{"formula": "Sr4Zr3O10", "sg": "Pbca", "xc": "DFT-HSE06", "calculated bandgap [eV]": 5.31}
{"formula": "ZnAlAsS", "sg": "Pmn2_1", "xc": "derived from HSE06, and from the study of doping limits (r2SCAN+rVV10, against HSE06's band edges)", "energy difference between the n-type and p-type doping limits [eV]": 1.31}